Calculated properties

DFT (r2SCAN) predicts that Rh at the bcc Mo Σ13 (431)[-111] symmetric tilt boundary (on the most open Mo site of the GB, 1 solute/1.01 nm²) (remark: this method missed its lab check) has an energy of the segregated solute minus that of the solute on a substitutional site in bulk Mo of -0.38 eV.